Within DFT-r2SCAN, the (010) surface of ordered VW0.25Mo0.75 (Pmmm) (V2Mo2-terminated, with V2WMo beneath) is found to have a work function Φ of 4.7 eV.
Within DFT-r2SCAN, the (001) surface of U4Al7Si5 (I4/mmm) (ending in Si over 3 Al) is found to have a work function Φ of 3.5 eV.